Computed values

Crystal & Space group & System & Functional & Remark & Lowest mode-I Griffith critical stress intensity K$_G$ among all crack-front directions [MPa m^0.5] & Griffith K_Ic for the toughest crack-front direction [MPa m^0.5] \\
\hline
BaZrO3 & Pm-3m & cleavage on the (110) plane, cubic perovskite structure & r²SCAN & this method missed its lab check; leaves out plastic flow and lattice trapping & 0.84 & 0.86 \\